{"formula": "stannic selenide (SnSe2)", "case": "two-dimensional (2D) nanosheet, with the lattice vectors of PtSe2", "xc": "PBE", "ionization potential (IP) [eV]": 5.73}
{"formula": "ferroselite (iron diselenide)", "xc": "GW (G0W0 from PBE)", "remark": "doubtful", "computed smallest valence-to-conduction band gap at the same k-point [eV]": 0.816}
{"formula": "GeSi3C3Sn", "sg": "Cm, #8", "xc": "PET-MAD-S 1.6+D3(BJ) (machine-learned potential)", "volume [Å³ per atom]": 13.7}
{"formula": "delta-WN", "sg": "P-6m2", "case": "-1% biaxial strain in the (11-20) plane", "xc": "PBEsol", "minimum optical phonon frequency ω_min at the Γ point (imaginary modes negative) [cm⁻¹]": 494.4}